First-principles data

GGA-PBEsol run on HfMoN₂ (P6̄m2) finished: elastic constant C13 = 224.1 GPa, elastic constant C33 = 496.7 GPa, elastic constant C44 = 118.2 GPa, Poisson's ratio (Hill average) = 0.313, longitudinal speed of sound in a polycrystal = 6.419 km/s, transverse speed of sound in a polycrystal = 3.351 km/s
GGA-PBEsol run on TaW (100) (Cmmm), 11.1 Å thick film (remark: doubtful: it includes the strain energy of another functional's geometry) finished: surface energy = 3.82 J/m²
GGA-PBE run on V₂RuFe (110) (P4/mmm), 6.2 Å thick film (remark: doubtful) finished: work function = 4.34 eV
GGA-PBEsol run on Ga₅AlAs₆ (P3m1), neutral aluminum-on-arsenic antisite defect (site 5 of 6), 36 atoms/cell (remark: doubtful: the moment doesn't fit the electron count, so bands are partly filled on this k-mesh) finished: net spin moment of the cell = 0.875 μB, largest spin moment on one atom = 0.073 μB
DFT-LDA run on Sn4S5TeSe2 (Cm) finished: density of states within about 0.4 eV of the Fermi level = 0.185 states/eV per atom
RPBE run on InGaNAs (112̄0) (P3m1), 7.4 Å thick film (remark: doubtful: it includes the strain energy of another functional's geometry) finished: surface energy = -0.25 J/m²
r²SCAN run on CsBa₂PI₂ (P6̄m2), sulfur substitutional on iodine, site fraction 1/8 finished: substitution energy = 0.98 eV
GGA-PBEsol run on Pd₂Au₃Ag (010) (C2/m), 12.8 Å thick film finished: surface energy = 1.56 J/m²
GGA-PBEsol run on Al₂SbAs (P4̄m2) finished: highest zone-centre vibration of the computed cell = 366.0 cm⁻¹, energy of mixing from AlSb and AlAs in the F-43m structure = 33.42 meV/atom
r²SCAN run on Hf₂VTiSi₄ (Pm) finished: density of states within about 0.4 eV of the Fermi level = 0.426 states/eV per atom
GGA-PBEsol run on K₂TaNbO₆ (P4/mmm), neutral oxygen vacancy (next to 2 Ta), supercell size: 30 atoms, reference: pure elements finished: formation energy = 5.76 eV
GGA-PBEsol run on BaSrTi₂O₆ (Fm3̄m) (remark: doubtful: the cell and its end members may not have kept one structure) finished: energy of mixing from SrTiO3 and BaTiO3 in the Pm-3m structure = 7.574 meV/atom